With rev-vdW-DF2, we obtain for the point defect As<sub>S</sub> (next to 1 Mo and 2 Re) in Mo<sub>2</sub>NbReS<sub>8</sub> in Pmm2, no. 25 (1/16 substitution) (remark: doubtful: it includes the strain energy of another functional's geometry) a substitution energy of 0.5 eV. With r2SCAN meta-GGA, we obtain for the point defect P<sub>S</sub> in a sheet of CoSTe (1/12 substitution) (remark: doubtful) a substitution energy of 0.7 eV. Calculations on the point defect F<sub>O</sub> (site 5 of 5) in H<sub>2</sub>O<sub>10</sub>U<sub>3</sub> in P-1, no. 2 (1/20 substitution) with r2SCAN meta-GGA yield a substitution energy of -0.9 eV. With DFT-LDA, we obtain for the point defect Sb<sub>Se</sub> in CaO<sub>3</sub>Se in P2<sub>1</sub>/c, no. 14 (1/8 substitution) (remark: doubtful: it includes the strain energy of another functional's geometry) a substitution energy of 0.5 eV.